First-principles data

| crystal | symmetry | case | theory | remark | result |
|---|---|---|---|---|---|
| a-SiO$_{2}$ surface at a coverage of 4.1 OH/nm² | - | those unreacted O-H bonds that were held in place (2 per cell) around the step O-H* + O-Ru(EtCp)* → (O)2Ru* + EtCpH (earlier: Ru(EtCp)(dmpd) binds at O-H and loses dmpd as Hdmpd; dmpd = 2,4-dimethylpentadienyl), 1.5 nm² cell | finite-field PBEsol | not checked against measurements; one small patch, and a learned potential made the glass; the product may have lower forms; each bond is taken as a local mode | summed IR stretch intensity (after the step, E ⊥ surface) 58 km/mol |
| initially bare amorphous HfO2, after adsorbing 15.1 HCl per nm² | - | reaction HCl(g) → HCl(surface, split or whole), 1.20 nm² cell | RPBE//r2SCAN+rVV10 | not checked against measurements; a rebuilt layer, which a real surface needn't reach; one patch of a glass that a learned potential made | mean energy of reaction for raising the coverage from 10.0 per nm² to this value -0.22 eV |
| Sc at the Mo(001)/TiN(001) coincidence interface | - | substituting on the most open Mo site, one solute atom per 0.79 nm², matched at 8:9 surface cells, rotated by 45°, TiN strained by -0.7% and -0.7% | r²SCAN | not checked against measurements; an idealized interface, with no sites tried inside the TiN | segregation energy relative to a substitutional site in bulk Mo (negative = favorable segregation) -1.35 eV |
| HI(ads) → H(ads) + I(ads) over Mo(110) at 4.5 nm⁻² N(CH$_{3}$)$_{2}$ precoverage | - | 1.12 nm² cell | r2SCAN+rVV10//rev-vdW-DF2 | the same calculation in rev-vdW-DF2 missed its lab check on clean surfaces' barriers; the layer rearranges into a higher form than its reference, and a lower one may exist; the saddle is mainly another motion than the bond's breaking | activation barrier relative to the adsorbed reactant 0.26 eV; reverse barrier referenced to the products adsorbed separately 2.90 eV |
| As on Ga's site near the interface of Al2O3 on cation-terminated In0.5Ga0.5As(001) | - | 0.6 Å into the In0.5Ga0.5As from interface 1, the upper cation-terminated (001) face of In0.5Ga0.5As against Al2O3, at a site bonded to 2 As + 2 O | HSE | one site in one model | total spin magnetisation in charge state +1 1 Bohr magnetons; distance from the As atom to its nearest bonded neighbor, O, in the +1 charge state 1.725 angstrom; IAO charge of the As atom, charge state +1 1.02 e; largest Hirshfeld atomic magnetic moment, on As, in charge state +1 0.41 Bohr magnetons |
| PtAl$_{2}$ | Fm$\bar{3}$m | fluorite-type structure, under a constant hydrostatic pressure of 4 GPa, in tension along [100], other stresses relaxed, stress and strain counted from the hydrostatic state | r²SCAN | past the first instability in r2SCAN | relative change in volume ΔV/V$_{0}$ under 55% tensile strain 16.7 %; relative change in volume ΔV/V$_{0}$ under 57.5% tensile strain 17.8 %; relative change in volume ΔV/V$_{0}$ under 60% tensile strain 18.8 %; relative change in volume ΔV/V$_{0}$ under 62.5% tensile strain 19.8 % |
| clean InP(110) surface | - | C atom (bonded to 3 H and N; one of 2 alike) of intact adsorbed SiMe3(NMe2), coverage 0.68 per nm² | r2SCAN on r2SCAN+rVV10 geometries | - | ground-state q$_{Bader}$(C) 0.33 e; Bader charge of C with the core hole (hole charge included) -0.81 e; number of electrons gained by the adsorbate on core-hole formation from Bader analysis, which overestimates the charge transfer 0.16; CLS_max − CLS_min for C 1s over like atoms (initial state) 0.11 eV |
| the aqueous cleavage of the Si-C bond of Si(OH)3-CH2F (a cluster model of a low-k film, as made or after a plasma) by water | - | 3 further explicit waters, in pure water, associative path | ωB97M-V/C-PCM//B3LYP-D4 | this method missed its lab check | ΔG$_{RC}$ relative to isolated reactants (T = 25 °C) 7.8 kJ/mol; Gibbs energy of the addition intermediate at 25 °C measured from the isolated reactants 91.0 kJ/mol; TS2 free energy relative to the reactants at infinite separation (Si-C breaking, transfer of 2 H, T = 25 °C) 181.8 kJ/mol; free energy of the product complex with respect to the isolated reactants at 25 °C -96.2 kJ/mol |
| YAl$_{3}$N$_{4}$ | Cm | Pt$_\text{Y}$, an ordered alloy | HSE | a charge may not be stable | lower limit of the stable charge states -3 e |
| subsurface interstitial O under the Si/Ti-terminated TiSi(210) surface | - | axes b < c < a, the most weakly bound atom of an adsorbed layer of 5.1 O atoms/nm² (5 per cell), with the others left on the surface, most stable site up to 2.15 Å deep | RPBE on rescaled rev-vdW-DF2 geometries | the same calculation in rev-vdW-DF2 missed its lab check on pure metals | ΔE vs. O(ads) 1.42 eV |
| bilayer of H-WSeTe (Te-W-Se from the bottom) on H-WSeTe (Se-W-Te from the bottom) with its upper layer shifted 5/12 of the cell's long diagonal from AbA AbA stacking | - | sites lettered from the bottom, anions in capitals, AbA BcB is at 1/3 | r2SCAN+rVV10 | not checked against measurements | total energy relative to the AbA BcB configuration 8.04 meV per unit cell; spacing of the atomic planes bounding the van der Waals gap 3.746 angstrom; ΔV (top vacuum − bottom vacuum) -18.1 mV |
| α-Ga2O3 (R-3c) with Ge on 6.25% of the Ga sites (2.6×10²¹ cm⁻³) | - | periodic array of neutral dopants, at the undoped r2SCAN lattice, no spin-orbit coupling | r²SCAN | the same calculation in HSE06 missed its lab check | calculated shift in bandgap energy from the undoped to the doped crystal (host-like band edges) -0.195 eV |
| CrF$_{3}$(01$\bar{1}$2) at its fivefold site | - | reaction Cr* + 3 F* + 2 HCl(g) → Cr vacancy + CrFCl2(g) + 2 HF(g) at a top Cr atom (originally bonded to 5 F), 1.27 nm² cell | RPBE//r2SCAN+rVV10 | r2SCAN+rVV10 missed its lab check on which materials etch; includes a rearrangement of the surface | overall energy of reaction per atom etched 2.92 eV |
| gaseous Mn(OH)(Me-amd) | - | name: (N,N'-dimethylacetamidinato)(hydroxo)manganese | r2SCAN-D4//ωB97X-D3(BJ) | not checked against measurements | vertical IE 7.36 eV; adiabatic ionization potential 6.71 eV; adiabatic electron affinity 0.10 eV; negative-ion vertical detachment energy 0.33 eV |
| the reaction AlH(EtCp)* → AlH* + (EtCp)* on Al/Ru-terminated RuAl(110) | - | - | harmonic transition-state theory on rev-vdW-DF2 | this method missed its lab check on barriers | 300 °C reverse rate constant per site at unit coverages, log10(k/s⁻¹) 8.1 |
| excess Au atom in non-crystalline Ru$_{70}$Ta$_{30}$ | - | relaxed from the largest voids, mean over sites | r²SCAN | a learned potential made the glass | Bader charge of Au at the transition state of the easiest hop -0.88 e; volume assigned to gold by Bader partitioning at the transition state of the lowest-activation-energy hop 19.1 Å3; atomic magnetic moment of Au at the saddle of the minimum-barrier hop 0 Bohr magnetons; d$_{min}$(Au–X), X = any atom, at the lowest-energy-barrier saddle point 2.56 angstrom |